Calculated properties

## non-crystalline In–Ga–Zn oxide with [In]:[Ga]:[Zn] = 1:2:1, Zn atom (neighbours O at 1.84, 1.92 and 1.93 Å; nearest metal Ga at 3.06 Å; 2.03 Å from the defect) at an O vacancy (charge +1; the missing O was bonded to 1 In, 1 Ga and 1 Zn; nearest metals Ga at 1.9 Å, Zn at 2.0 Å, In at 2.9 Å, Ga at 3.1 Å and Ga at 3.2 Å)
r2SCAN results
remark: not checked against measurements; a learned potential made the glass; the isotropic part lacks core polarization; this form is never the stable one in HSE06
contact hyperfine coupling to the Zn-67 nucleus: 40.9 MHz
⁶⁷Zn hyperfine coupling A_xx (smallest-magnitude principal value): 33.7 MHz
intermediate-magnitude ⁶⁷Zn A-tensor principal component: 36.4 MHz
principal value of A(⁶⁷Zn) with the largest magnitude: 52.8 MHz

## amorphous InGaZnO4 of low density (5.53 g/cm³), Zn atom (neighbours O at 1.94, 2.04 and 2.06 Å; nearest metal Ga at 2.76 Å; 1.94 Å from the defect) at an O vacancy (charge +1; the missing O was bonded to 1 Ga and 2 Zn; nearest metals Ga at 1.6 Å, Zn at 1.9 Å, Ga at 3.0 Å, Zn at 3.2 Å and Ga at 3.7 Å)
r2SCAN results
remark: not checked against measurements; a learned potential made the glass; the isotropic part lacks core polarization; this form is never the stable one in HSE06
contact hyperfine coupling to the Zn-67 nucleus: 331 MHz
⁶⁷Zn hyperfine coupling A_xx (smallest-magnitude principal value): 320 MHz
intermediate-magnitude ⁶⁷Zn A-tensor principal component: 322 MHz
principal value of A(⁶⁷Zn) with the largest magnitude: 351 MHz

## amorphous In-Ga-Zn oxide (In:Ga:Zn = 1:3:2), Zn atom (neighbours O at 1.88, 1.95, 2.03 and 2.05 Å; nearest metal Zn at 2.79 Å; 4.51 Å from the defect) at an O vacancy (charge +1; the missing O was bonded to 3 Ga; nearest metals Ga at 1.7 Å, Ga at 1.7 Å, Zn at 3.1 Å, Ga at 3.3 Å and Zn at 3.3 Å)
LAK on r2SCAN geometries results
remark: not checked against measurements; a learned potential made the glass; the isotropic part lacks core polarization; this form is never the stable one in HSE06
contact hyperfine coupling to the Zn-67 nucleus: 9.2 MHz
⁶⁷Zn hyperfine coupling A_xx (smallest-magnitude principal value): 8.1 MHz
intermediate-magnitude ⁶⁷Zn A-tensor principal component: 8.4 MHz
principal value of A(⁶⁷Zn) with the largest magnitude: 11.2 MHz

## amorphous In-Ga-Zn oxide (In:Ga:Zn = 1:1:2), Zn atom (neighbours O at 1.88, 1.88, 2.00 and 2.30 Å; H at 1.72 Å; nearest metal In at 3.16 Å; 1.72 Å from the defect) at interstitial H (charge 0; as H on metal; nearest metals Zn at 1.7 Å, In at 1.8 Å, Zn at 2.7 Å, Ga at 3.3 Å and In at 3.4 Å)
HSE06 on r2SCAN geometries results
remark: a learned potential made the glass; the structure isn't a minimum in HSE06; the isotropic part lacks core polarization; this form is never the stable one in HSE06
contact hyperfine coupling to the Zn-67 nucleus: -61.4 MHz
⁶⁷Zn hyperfine coupling A_xx (smallest-magnitude principal value): -43.5 MHz
intermediate-magnitude ⁶⁷Zn A-tensor principal component: -63.7 MHz
principal value of A(⁶⁷Zn) with the largest magnitude: -76.9 MHz

## amorphous Ga-Zn oxide (Ga:Zn = 1:2), Zn atom (neighbours O at 1.96, 1.99, 1.99 and 2.00 Å; nearest metal Zn at 2.72 Å; 4.19 Å from the defect) at an O vacancy holding one H (charge 0; as H on metal; the missing O was bonded to 1 Ga and 3 Zn; nearest metals Zn at 1.7 Å, Zn at 1.9 Å, Zn at 2.3 Å, Ga at 2.7 Å and Zn at 3.3 Å)
HSE06 on r2SCAN geometries results
remark: not checked against measurements; a learned potential made the glass; the isotropic part lacks core polarization; this form is never the stable one in HSE06
contact hyperfine coupling to the Zn-67 nucleus: 20.4 MHz
⁶⁷Zn hyperfine coupling A_xx (smallest-magnitude principal value): 19.3 MHz
intermediate-magnitude ⁶⁷Zn A-tensor principal component: 19.5 MHz
principal value of A(⁶⁷Zn) with the largest magnitude: 22.3 MHz

## amorphous Ga-Zn oxide (Ga:Zn = 1:5), Zn atom (neighbours O at 1.89, 1.97 and 2.01 Å; nearest metal Zn at 2.58 Å; 2.1 Å from the defect) at an O vacancy (charge +1; the missing O was bonded to 4 Zn; nearest metals Zn at 1.6 Å, Zn at 2.1 Å, Zn at 2.7 Å, Zn at 2.7 Å and Ga at 3.2 Å)
HSE06 on r2SCAN geometries results
remark: not checked against measurements; a learned potential made the glass; the isotropic part lacks core polarization; this form is never the stable one in HSE06
contact hyperfine coupling to the Zn-67 nucleus: 258 MHz
⁶⁷Zn hyperfine coupling A_xx (smallest-magnitude principal value): 245 MHz
intermediate-magnitude ⁶⁷Zn A-tensor principal component: 246 MHz
principal value of A(⁶⁷Zn) with the largest magnitude: 282 MHz

## amorphous In-Ga-Zn oxide (In:Ga:Zn = 1:1:4), Zn atom (neighbours O at 1.95, 2.10, 2.15, 2.16 and 2.19 Å; nearest metal Zn at 2.67 Å; 4.4 Å from the defect) at interstitial H (charge 0; as H on metal; nearest metals Zn at 1.7 Å, Zn at 1.7 Å, Zn at 3.3 Å, Ga at 3.4 Å and In at 3.5 Å)
LAK on r2SCAN geometries results
remark: a learned potential made the glass; the structure isn't a minimum in HSE06; the isotropic part lacks core polarization; this form is never the stable one in HSE06
contact hyperfine coupling to the Zn-67 nucleus: -12.6 MHz
⁶⁷Zn hyperfine coupling A_xx (smallest-magnitude principal value): -11.5 MHz
intermediate-magnitude ⁶⁷Zn A-tensor principal component: -11.9 MHz
principal value of A(⁶⁷Zn) with the largest magnitude: -14.5 MHz

## gallium zinc oxide (amorphous, 1 Ga per 1 Zn), Zn atom (neighbours O at 1.98, 2.01 and 2.09 Å; nearest metal Zn at 2.73 Å; 1.57 Å from the defect) with the most spin in its sphere at an O vacancy (charge +1; the missing O was bonded to 1 Ga and 2 Zn; nearest metals Zn at 1.6 Å, Zn at 2.0 Å, Ga at 2.8 Å, Ga at 3.2 Å and Ga at 3.4 Å)
LAK on r2SCAN geometries results
remark: not checked against measurements; a learned potential made the glass; the isotropic part lacks core polarization; this form is never the stable one in HSE06
contact hyperfine coupling to the Zn-67 nucleus: 630 MHz
⁶⁷Zn hyperfine coupling A_xx (smallest-magnitude principal value): 618 MHz
intermediate-magnitude ⁶⁷Zn A-tensor principal component: 618 MHz
principal value of A(⁶⁷Zn) with the largest magnitude: 654 MHz

## non-crystalline In–Ga–Zn oxide with [In]:[Ga]:[Zn] = 1:3:6, Zn atom (neighbours O at 1.93, 1.98, 2.07 and 2.09 Å; H at 1.83 Å; nearest metal Ga at 2.84 Å; 1.83 Å from the defect) at interstitial H (charge 0; as H on metal; nearest metals Zn at 1.8 Å, Zn at 1.8 Å, Ga at 2.9 Å, Ga at 2.9 Å and Zn at 3.2 Å)
r2SCAN results
remark: a learned potential made the glass; the structure isn't a minimum in HSE06; the isotropic part lacks core polarization; this form is never the stable one in HSE06
contact hyperfine coupling to the Zn-67 nucleus: -43.9 MHz
⁶⁷Zn hyperfine coupling A_xx (smallest-magnitude principal value): -32.2 MHz
intermediate-magnitude ⁶⁷Zn A-tensor principal component: -46.4 MHz
principal value of A(⁶⁷Zn) with the largest magnitude: -53.0 MHz

## non-crystalline In–Ga–Zn oxide with [In]:[Ga]:[Zn] = 5:1:3, Zn atom (neighbours O at 1.89, 1.90 and 1.91 Å; nearest metal In at 3.15 Å; 2.27 Å from the defect) at an O vacancy (charge +1; the missing O was bonded to 2 In, 1 Ga and 1 Zn; nearest metals In at 2.1 Å, Zn at 2.3 Å, In at 2.6 Å, In at 3.2 Å and Ga at 3.2 Å)
LAK on r2SCAN geometries results
remark: not checked against measurements; a learned potential made the glass; it may ionize in a larger cell; the isotropic part lacks core polarization; this form is never the stable one in HSE06
contact hyperfine coupling to the Zn-67 nucleus: 16.2 MHz
⁶⁷Zn hyperfine coupling A_xx (smallest-magnitude principal value): 12.0 MHz
intermediate-magnitude ⁶⁷Zn A-tensor principal component: 12.8 MHz
principal value of A(⁶⁷Zn) with the largest magnitude: 23.8 MHz

## indium zinc oxide (amorphous, 1 In per 5 Zn), Zn atom (neighbours O at 1.90 and 1.93 Å; nearest metal Zn at 2.69 Å; 2.02 Å from the defect) at an O vacancy (charge +1; the missing O was bonded to 1 In and 4 Zn; nearest metals Zn at 2.0 Å, Zn at 2.0 Å, Zn at 2.0 Å, In at 2.5 Å and Zn at 2.7 Å)
HSE06 on r2SCAN geometries results
remark: not checked against measurements; a learned potential made the glass; it may ionize in a larger cell; the isotropic part lacks core polarization; this form is never the stable one in HSE06
contact hyperfine coupling to the Zn-67 nucleus: 137 MHz
⁶⁷Zn hyperfine coupling A_xx (smallest-magnitude principal value): 129 MHz
intermediate-magnitude ⁶⁷Zn A-tensor principal component: 134 MHz
principal value of A(⁶⁷Zn) with the largest magnitude: 148 MHz

## gallium zinc oxide (amorphous, 2 Ga per 1 Zn), Zn atom (neighbours O at 1.90, 1.97, 1.98 and 2.01 Å; nearest metal Ga at 3.07 Å; 4.41 Å from the defect) at an O vacancy (charge +1; the missing O was bonded to 2 Ga and 1 Zn; nearest metals Ga at 1.6 Å, Zn at 2.0 Å, Ga at 2.5 Å, Zn at 2.9 Å and Ga at 3.1 Å)
HSE06 on r2SCAN geometries results
remark: not checked against measurements; a learned potential made the glass; the isotropic part lacks core polarization; this form is never the stable one in HSE06
contact hyperfine coupling to the Zn-67 nucleus: 12.0 MHz
⁶⁷Zn hyperfine coupling A_xx (smallest-magnitude principal value): 11.4 MHz
intermediate-magnitude ⁶⁷Zn A-tensor principal component: 11.7 MHz
principal value of A(⁶⁷Zn) with the largest magnitude: 12.8 MHz

## amorphous In-Ga-Zn oxide (In:Ga:Zn = 5:1:6), Zn atom (neighbours O at 1.93, 1.94, 2.05 and 2.38 Å; nearest metal In at 3.01 Å; 1.83 Å from the defect) at an O vacancy (charge +1; the missing O was bonded to 1 In and 3 Zn; nearest metals Zn at 1.8 Å, In at 2.0 Å, Zn at 2.5 Å, Zn at 2.8 Å and Zn at 3.7 Å)
HSE06 on r2SCAN geometries results
remark: not checked against measurements; a learned potential made the glass; it may ionize in a larger cell; the isotropic part lacks core polarization; this form is never the stable one in HSE06
contact hyperfine coupling to the Zn-67 nucleus: 93.0 MHz
⁶⁷Zn hyperfine coupling A_xx (smallest-magnitude principal value): 87.0 MHz
intermediate-magnitude ⁶⁷Zn A-tensor principal component: 88.0 MHz
principal value of A(⁶⁷Zn) with the largest magnitude: 106 MHz

## indium zinc oxide (amorphous, 1 In per 1 Zn), Zn atom (neighbours O at 1.90, 1.98 and 2.00 Å; nearest metal Zn at 2.80 Å; 1.91 Å from the defect) at an O vacancy (charge +1; the missing O was bonded to 1 In and 2 Zn; nearest metals Zn at 1.7 Å, Zn at 1.9 Å, In at 2.4 Å, In at 3.4 Å and Zn at 3.6 Å)
LAK on r2SCAN geometries results
remark: not checked against measurements; a learned potential made the glass; it may ionize in a larger cell; the isotropic part lacks core polarization; this form is never the stable one in HSE06
contact hyperfine coupling to the Zn-67 nucleus: 154 MHz
⁶⁷Zn hyperfine coupling A_xx (smallest-magnitude principal value): 143 MHz
intermediate-magnitude ⁶⁷Zn A-tensor principal component: 147 MHz
principal value of A(⁶⁷Zn) with the largest magnitude: 173 MHz

## non-crystalline In–Ga–Zn oxide with [In]:[Ga]:[Zn] = 1:4:1, Zn atom (neighbours O at 1.92, 1.94, 2.03 and 2.40 Å; nearest metal Ga at 2.94 Å; 2.0 Å from the defect) at an O vacancy (charge +1; the missing O was bonded to 1 In, 2 Ga and 1 Zn; nearest metals Ga at 1.7 Å, Zn at 2.0 Å, Ga at 2.3 Å, In at 2.4 Å and Ga at 3.5 Å)
HSE06 on r2SCAN geometries results
remark: not checked against measurements; a learned potential made the glass; the isotropic part lacks core polarization; this form is never the stable one in HSE06
contact hyperfine coupling to the Zn-67 nucleus: 76.5 MHz
⁶⁷Zn hyperfine coupling A_xx (smallest-magnitude principal value): 68.4 MHz
intermediate-magnitude ⁶⁷Zn A-tensor principal component: 69.4 MHz
principal value of A(⁶⁷Zn) with the largest magnitude: 91.6 MHz

## indium zinc oxide (amorphous, 1 In per 3 Zn), metal with the most spin at an O vacancy (charge +1)
HSE06 on r2SCAN geometries results
remark: not checked against measurements; a learned potential made the glass; the isotropic part lacks core polarization; such forms are almost never the stable ones; most sites may ionize in a larger cell; some sites ionize in HSE06
isotropic ⁶⁷Zn hyperfine coupling (mean over 10 sites where that is Zn): 261 MHz
isotropic ⁶⁷Zn hyperfine coupling (lowest of 10 sites where that is Zn): 172 MHz
isotropic ⁶⁷Zn hyperfine coupling (highest of 10 sites where that is Zn): 353 MHz
scatter (1σ) of the isotropic ⁶⁷Zn hyperfine coupling (over 10 sites where that is Zn): 54 MHz

## amorphous In-Ga-Zn oxide (In:Ga:Zn = 3:1:2), Zn atom (neighbours O at 1.95, 1.96 and 1.96 Å; nearest metal Ga at 2.89 Å; 1.72 Å from the defect) at an O vacancy holding one H (charge 0; as H on metal; the missing O was bonded to 3 In and 1 Ga; nearest metals Zn at 1.7 Å, Ga at 1.8 Å, In at 2.5 Å, Zn at 2.9 Å and Zn at 3.5 Å)
LAK on r2SCAN geometries results
remark: not checked against measurements; a learned potential made the glass; the isotropic part lacks core polarization; this form is never the stable one in HSE06
contact hyperfine coupling to the Zn-67 nucleus: 152 MHz
⁶⁷Zn hyperfine coupling A_xx (smallest-magnitude principal value): 143 MHz
intermediate-magnitude ⁶⁷Zn A-tensor principal component: 144 MHz
principal value of A(⁶⁷Zn) with the largest magnitude: 170 MHz

## amorphous In-Ga-Zn oxide (In:Ga:Zn = 2:3:1), Zn atom (neighbours O at 1.96, 1.98, 2.11 and 2.15 Å; nearest metal Ga at 3.11 Å; 2.25 Å from the defect) at an O vacancy (charge +1; the missing O was bonded to 1 In, 1 Ga and 1 Zn; nearest metals In at 1.9 Å, Zn at 2.3 Å, Ga at 2.6 Å, In at 3.0 Å and In at 3.2 Å)
HSE06 on r2SCAN geometries results
remark: not checked against measurements; a learned potential made the glass; the isotropic part lacks core polarization; this form is never the stable one in HSE06
contact hyperfine coupling to the Zn-67 nucleus: 10.1 MHz
⁶⁷Zn hyperfine coupling A_xx (smallest-magnitude principal value): 8.9 MHz
intermediate-magnitude ⁶⁷Zn A-tensor principal component: 9.7 MHz
principal value of A(⁶⁷Zn) with the largest magnitude: 11.9 MHz